compound  case  method  remark  result
4H-silicon carbide  Ge–B complex (Ge_Si–B_C), 4H polytype, charge 0, spin 1/2, on the hexagonal site of Si and the quasi-cubic site of C, about C1 symmetry, nucleus: Ge with 3 C at 1.94 to 1.99 Å and 1 B at 2.01 Å, part of the defect, 2.01 Å from the atom with the most spin  DD-PBE0 on HSE06 geometries  -  quadrupole coupling eQVzz/h of ⁷³Ge -22.7 MHz; net spin on the atom (in its Voronoi cell) 0.063 electrons
c-indium oxide  interstitial N, net spin 0 μB at charge +3 and 1 μB at charge +2  hybrid DFT (HSE06)  such values missed their lab check  relaxation energy (charge +3, from the geometry of charge +2) 1.38 eV; Huang Rhys factor (charge +3, from the geometry of charge +2) 46; effective phonon energy (charge +3, along the +3/+2 configuration coordinate) 27 meV; effective phonon energy (charge +2, along the +3/+2 configuration coordinate) 40 meV